First-principles data

arsenic vacancy with 2 added fluorine atoms near the interface of Al2O3 on Ga-terminated GaAs(001), 1.7 Å into the GaAs from interface 1, the upper cation-terminated (001) face of GaAs against Al2O3; HISS (remark: one site in one model; shallow levels aren't counted); stable charge state at the VBM of GaAs: 1 e; charge state with the lowest formation energy for EF at the CBM of GaAs: -1 e